Simulation summary

DFT (r2SCAN) run on Hf4IrCu (Cmmm, orthorhombic) finished: iridium electric field gradient (V_zz) = -8.06 ×10²¹ V/m², EFG asymmetry (Ir) = 0.73, Ir NQCC (absolute value) = 159 MHz, position of the highest-frequency peak in the iridium NQR spectrum = 86.3 MHz
DFT (r2SCAN) run on SrPtGeSi2 (I4mm) finished: platinum electric field gradient (V_zz) = -2.21 ×10²¹ V/m², EFG asymmetry (Pt) = 0.00
DFT (r2SCAN) run on Ca3Au2Al4 (C2/m, monoclinic) finished: gold electric field gradient (V_zz) = 17.6 ×10²¹ V/m², EFG asymmetry (Au) = 0.90, Au NQCC (absolute value) = 232 MHz, position of the highest-frequency peak in the gold NQR spectrum = 131 MHz
DFT (r2SCAN) run on U3Pt3Sn4 (I-43d, cubic) finished: platinum electric field gradient (V_zz) = -4.73 ×10²¹ V/m², EFG asymmetry (Pt) = 0.91
DFT (r2SCAN) run on Sc4AuGeC2 (P-6m2, hexagonal) finished: gold electric field gradient (V_zz) = 4.95 ×10²¹ V/m², EFG asymmetry (Au) = 0.00, Au NQCC (absolute value) = 65.5 MHz, position of the highest-frequency peak in the gold NQR spectrum = 32.7 MHz
DFT (r2SCAN) run on Cu2HgGeSe2S2 (Fmm2, orthorhombic) finished: mercury electric field gradient (V_zz) = 10.2 ×10²¹ V/m², EFG asymmetry (Hg) = 0.84
r2SCAN+rVV10 run on Rb2HgNbBr6 (R-3m, rhombohedral) finished: mercury electric field gradient (V_zz) = -4.29 ×10²¹ V/m², EFG asymmetry (Hg) = 0.14, Hg NQCC (absolute value) = 40.1 MHz, position of the highest-frequency peak in the mercury NQR spectrum = 20.1 MHz
DFT (r2SCAN) run on SrMgAu2Si2 (P-3m1, trigonal) finished: gold electric field gradient (V_zz) = 29.6 ×10²¹ V/m², EFG asymmetry (Au) = 0.00, Au NQCC (absolute value) = 392 MHz, position of the highest-frequency peak in the gold NQR spectrum = 196 MHz
DFT (r2SCAN) run on Cs5Au4F (I4, tetragonal) finished: gold electric field gradient (V_zz) = -1.59 ×10²¹ V/m², EFG asymmetry (Au) = 0.87, Au NQCC (absolute value) = 21.0 MHz, position of the highest-frequency peak in the gold NQR spectrum = 11.8 MHz
DFT (r2SCAN) run on NiPtSi2 (P21/m) finished: platinum electric field gradient (V_zz) = 11.7 ×10²¹ V/m², EFG asymmetry (Pt) = 0.27
DFT (r2SCAN) run on Y4PtIn (F-43m) finished: platinum electric field gradient (V_zz) = 40.2 ×10²¹ V/m², EFG asymmetry (Pt) = 0.00
DFT (r2SCAN) run on YAuIn3 (I4mm, tetragonal) finished: gold electric field gradient (V_zz) = -2.28 ×10²¹ V/m², EFG asymmetry (Au) = 0.00, Au NQCC (absolute value) = 30.1 MHz, position of the highest-frequency peak in the gold NQR spectrum = 15.1 MHz
DFT (r2SCAN) run on La2Rh3PtSn4 (P-4m2, tetragonal) finished: platinum electric field gradient (V_zz) = 4.70 ×10²¹ V/m², EFG asymmetry (Pt) = 0.00
DFT (r2SCAN) run on Sc8RhPt2 (C2/m, monoclinic) finished: platinum electric field gradient (V_zz) = -19.3 ×10²¹ V/m², EFG asymmetry (Pt) = 0.30
DFT (r2SCAN) run on MgPtZn (Imma, orthorhombic) finished: platinum electric field gradient (V_zz) = -29.4 ×10²¹ V/m², EFG asymmetry (Pt) = 0.17
DFT (r2SCAN) run on Zr3OsCu (Cmcm, orthorhombic) finished: osmium electric field gradient (V_zz) = -5.47 ×10²¹ V/m², EFG asymmetry (Os) = 0.70, Os NQCC (absolute value) = 114 MHz, position of the highest-frequency peak in the osmium NQR spectrum = 61.4 MHz